At the r²SCAN level, the Σ7 (321)[-111] symmetric tilt grain boundary in rock-salt MgO shows a nearest-neighbour Mg–Mg distance of 2.59 Å, a shortest Mg-O distance of 1.96 Å and a nearest-neighbour O–O distance of 2.55 Å.